Formula  Symmetry  Case  Functional  Remark  E_vac − E_F [eV]
Y₃Fe₂B₂N₃(100) surface  I4/mmm, no. 139  thickness t = 3.4 Å  DFT-PBEsol  -  3.02
ZrCr₆Ge₆(101̄1) surface  P6/mmm, no. 191  thickness t = 3.8 Å  DFT (LDA)  -  4.52
YNiSn(101̄0) surface  P6̄2m, no. 189  thickness t = 18.7 Å  DFT-PBEsol  -  3.35
TaAuAl(001) surface  P4/nmm, no. 129  thickness t = 8.7 Å  DFT-PBEsol  doubtful  4.62